Calculated properties

r2SCAN meta-GGA predicts that Sn incorporated on the Bi sublattice (SnBi) in Li$_2$Mg$_2$BiAs (P$\bar{4}$m2) (25% Sn doping) has a theoretical widest band gap in the vicinity of the Fermi level of 0.538 eV and a theoretical highest occupied to lowest unoccupied eigenvalue gap of 0.000 eV.
HISS predicts that Pb incorporated on the Sn sublattice (PbSn) in stannite-type Cu$_2$HgSnSe$_4$ (sublattice concentration 1/5) has a theoretical widest band gap in the vicinity of the Fermi level of 0.449 eV and a theoretical highest occupied to lowest unoccupied eigenvalue gap of 0.449 eV. In experiments on undoped Cu2HgSnSe4 (tetragonal, I-42m), the band gap is 0.17 eV.